First-principles data

## Sn2Al2O5 in Ccc2
r2SCAN+rVV10 results
theoretical energy band gap: 2.70 eV